4H-carborundum, Se_C defect, 4H phase, 1×10²⁰ cm⁻³ defects on C h sites, charge state +2, without free-carrier scattering, orientationally averaged
functional: PBEsol (partly with r²SCAN force constants) + T-matrix and Boltzmann transport
remark: the same calculation in r2SCAN missed its lab check on dopants that give free carriers; the defect's scattering is probably a little low
lattice thermal conductivity at 300 K with defect scattering from force-constant changes only: 301 W/mK